Simulation summary

Crystal & Space group & Theory & Result \\
\hline
LiSr2MnH6 & Fm-3m & r²SCANh & calculated least direct gap 2.88 eV; density 3.88 g/cm³ \\
Sr4H4I3Br & Pmm2 & r²SCAN+rVV10 & calculated least direct gap 3.76 eV \\
AgAlO2 & I-42d & HSE06 & calculated least direct gap 2.64 eV; density 5.43 g/cm³; energy above competing phases 46 meV/atom \\
CaNb2O6 & C2/m & HSE06 & calculated least direct gap 5.27 eV \\